Calculated properties

crystal	symmetry	case	theory	remark	result
Cs2TiWN4	I-4	-	HSE	-	volume per atom 20.2 Å^3/atom
Cr2PdTe6	P-31m	+0.5% uniaxial deformation along [11-20]	r²SCAN+rVV10	-	total magnetic moment per atom 0.60 μ_B/atom
C6H5AsO3	P2_1/m	under 1 GPa pressure	HSE06+D3	doubtful: two programs disagree under rVV10	effective mass of electrons 1.79 m0
Ga2SnTe	I-42d	-	r²SCAN	doubtful: the gap is so narrow that the bands may be inverted	hole effective mass (harmonic mean over directions) 0.054 m0